When [Ni(C2H3O2)2(H2O)3](aq) (distorted octahedral, triplet, ligand bound by 3 carboxyl O; ligand, in any protonation state: acetate) is calculated with B3LYP-D4/C-PCM with no outer waters, the length of the shortest bond between Ni and a carboxyl O of the ligand is 2.027 Å, the largest distance from Ni to a coordinated carboxyl O atom is 2.130 Å, the minimum Ni–O(H2O) bond distance is 2.087 Å and the longest Ni–O(H2O) bond is 2.113 Å.
We ran B3LYP-D4/C-PCM with no outer waters on aqueous [Ni(C3H3O4)(H2O)4]⁺ (octahedral, triplet, ligand bound by 2 carboxyl O, protonated at carboxyl O; ligand, in any protonation state: malonate) and found that its length of the shortest bond between Ni and a carboxyl O of the ligand is 2.011 Å, its largest distance from Ni to a coordinated carboxyl O atom is 2.071 Å, its minimum Ni–O(H2O) bond distance is 2.092 Å and its longest Ni–O(H2O) bond is 2.101 Å.